Within DFT (r2SCAN), an extra Tl atom in fluorosilicate glass (SiOF) with 7% F (charge state 0, averaged over the lowest-energy site in each cell) (remark: the glass is a bond-switching model) is found to have a Bader charge on the Tl atom of 0.17 e and a total spin moment M$_{tot}$ of 1 μ_B.